Simulation summary

ωB97M-V/C-PCM//B3LYP-D4 gives the aqueous cleavage of the Si-Si bond of Si(OH)3-SiH3 (a cluster model of silicon) by two HF (3 further explicit waters, etchant at 1 mol/L, its parts already together, associative path) (remark: this method missed its lab check) a complexation free energy at 25 °C (reactant complex minus separated reactants) of 30.4 kJ mol⁻¹, a first transition-state free energy referenced to the reactants at infinite separation (silicon–fluorine bond formation, 25 °C) of 65.7 kJ mol⁻¹, a free energy of the adduct intermediate relative to the isolated reactants at 25 °C of 35.6 kJ mol⁻¹, a free-energy change at 25 °C on going from the separated reactants to the second transition state (in which Si–Si breaks and H is transferred) of 90.0 kJ mol⁻¹ and a Gibbs free energy of the product complex relative to the separated reactants at 25 °C of -113.2 kJ mol⁻¹.

r2SCAN+rVV10 predicts that MeNH2 adsorbed on bare anatase TiO2(101) (molecularly adsorbed at 0.86 per nm²) has a shortest adsorbate–surface N–Ti distance of 2.25 angstrom, a largest change in C-N bond length on adsorption of 0.012 angstrom, a largest change in N-H bond length on adsorption of 0.007 angstrom and a largest change in C-H bond length on adsorption of -0.006 angstrom.